Task: estimate the r²SCAN+rVV10//rev-vdW-DF2 result for the dissociation of adsorbed HCOOH into adsorbed HCOO and H on Ru(0001) (remark: the same calculation in rev-vdW-DF2 missed its lab check).
Answer: barrier height from the adsorbed reactant to the transition state 0.32 eV and transition-state energy relative to the gas-phase reactant -0.70 eV

Q: What does rev-vdW-DF2 give for C2H2(a) → 2 CH(a) over Mo(321) (remark: this method missed its lab check)?
A: The barrier height from the adsorbed reactant to the transition state is 1.26 eV and the transition-state energy relative to the gas-phase reactant is -2.58 eV.